Calculated properties

In replacing Y in Y2MnS4 in #141 (1 in every 8 substituted) was studied in PBEsol+DMFT, where its largest long-lived d-shell local moment in the paramagnetic state equals 4.785 Bohr magnetons and its max. instantaneous d moment equals 4.808 Bohr magnetons. A neutral Hf-site vacancy in HfZrRuRh in #216 (32 atoms per supercell) was studied in PBEsol+DMFT, where its largest long-lived d-shell local moment in the paramagnetic state equals 0.104 Bohr magnetons and its max. instantaneous d moment equals 1.474 Bohr magnetons. Within PBEsol+DMFT, a (001)-oriented ScNbGe surface in #139 (thickness t = 14.8 Å) is found to have a largest long-lived d-shell local moment in the paramagnetic state of 0.122 Bohr magnetons, a max. instantaneous d moment of 1.723 Bohr magnetons and a quasiparticle mass enhancement of 1.045. CrIr3 in Pm-3m was studied in PBEsol+DMFT, where its largest long-lived d-shell local moment in the paramagnetic state equals 0.998 Bohr magnetons and its max. instantaneous d moment equals 2.252 Bohr magnetons. Within PBEsol+DMFT, Sb replacing Te (next to 3 Ti) in TiMnTe4 in #164 (1 in every 16 substituted) is found to have a largest long-lived d-shell local moment in the paramagnetic state of 3.150 Bohr magnetons and a max. instantaneous d moment of 3.372 Bohr magnetons. Within PBEsol+DMFT, Ti3Au4 in I4/mmm is found to have a largest long-lived d-shell local moment in the paramagnetic state of 0.464 Bohr magnetons and a max. instantaneous d moment of 1.699 Bohr magnetons. ZrWMo2S8 in #187 was studied in PBEsol+DMFT, where its largest long-lived d-shell local moment in the paramagnetic state equals 0.000 Bohr magnetons and its max. instantaneous d moment equals 1.738 Bohr magnetons. Within PBEsol+DMFT, CrMnRh4Al2 in #123 is found to have a largest long-lived d-shell local moment in the paramagnetic state of 3.933 Bohr magnetons and a max. instantaneous d moment of 4.043 Bohr magnetons. Mo replacing Mn in Heusler Co2MnGa in #225 (1 in every 8 substituted) was studied in PBEsol+DMFT, where its largest long-lived d-shell local moment in the paramagnetic state equals 3.374 Bohr magnetons and its max. instantaneous d moment equals 3.569 Bohr magnetons. Within PBEsol+DMFT, Zr3Pd4Sb4 in #121 is found to have a largest long-lived d-shell local moment in the paramagnetic state of 0.004 Bohr magnetons. Within PBEsol+DMFT, a (100) film of MnAl3 (about 9 Å thick) is found to have a largest long-lived d-shell local moment in the paramagnetic state of 2.962 Bohr magnetons and a max. instantaneous d moment of 3.213 Bohr magnetons. Within PBEsol+DMFT, Pd replacing Ni in infinite-layer LaNiO2 (1 in every 8 substituted) is found to have a largest long-lived d-shell local moment in the paramagnetic state of 0.883 Bohr magnetons and a max. instantaneous d moment of 1.082 Bohr magnetons.